When BaLaAu2 (P4/mmm, #123) is calculated with DFT (r2SCAN), the formation energy from the elements is -0.81 eV/atom. We ran DFT (r2SCAN) on TlY2F7 (Cmmm) and found that its conduction-band effective mass is 1.10 mₑ. We ran DFT (r2SCAN) on K3PaNp2O9 (P-3m1, #164) and found that its me* (DOS) is 15 mₑ, its NC (300 K) is 1.5e+21 cm⁻³, its energy offset of the next same-spin conduction band is 0.00 eV, its hole effective mass is 7.4 mₑ, its hole density-of-states effective mass is 6.6 mₑ and its NV (300 K) is 4.3e+20 cm⁻³. When ScWMo (Imma) is calculated with DFT (r2SCAN), the volume-normalised absorption cross-section of a small spherical particle in water over 400–700 nm is 11 μm²/μm³ and the volume-normalised absorption cross-section of a small spherical particle in water over 700–1350 nm is 4.4 μm²/μm³. When Ti2FeNiIr2In2 (P-4m2, #115) is calculated with DFT (r2SCAN), the V/N is 15.1 A^3/atom. When CsV2AsO8 (P-3, #147) is calculated with DFT (r2SCAN), the unsigned quadrupole coupling constant (QCC) of V is 2.08 MHz, the V NQR frequency ν_NQR (highest line) is 0.445 MHz, the electric field gradient Vzz at As is 0.194 ×10²¹ V/m², the quadrupole asymmetry parameter for arsenic is 0.00, the unsigned quadrupole coupling constant (QCC) of As is 1.46 MHz and the As NQR frequency ν_NQR (highest line) is 0.728 MHz. When LiGaSnF6 (P312, #149) is calculated with DFT (r2SCAN), the me* (DOS) is 0.77 mₑ, the NC (300 K) is 1.7e+19 cm⁻³, the energy separation between the two lowest conduction bands is 1.18 eV, the hole effective mass is 1.2 mₑ, the hole density-of-states effective mass is 1.8 mₑ and the NV (300 K) is 6.1e+19 cm⁻³. When AgV2O6 (P-1, #2) is calculated with r2SCAN shifted to the HSE06 gap, the refractive index extrapolated to infinite wavelength is 2.89, the optical permittivity ε_opt is 8.34, the long-wavelength birefringence is 0.893, the Δn at 589 nm is 1.151, the absorption threshold for vertical transitions at α = 1 μm⁻¹ is 1.85 eV and the calculated absorption edge offset above Eg is 0.24 eV.